First-principles data

crystal & system & method & remark & E$_{IS}$ − E(DB⁰) − E(H$_{2}$O, gas) [eV] \\
\hline
Si dangling bond back-bonded to two Si and one O near the SiO$_{2}$/Si(001) interface & 1.2 Å into the Si from interface 1, total charge 0, reaction: Si• + H2O → Si-OH + H & LC-ωPBE & one path at one site in one model; the released atom ends up bonded, not free; an end point may not be fully relaxed; the path dips below its start; not checked against measurements & -0.16 \\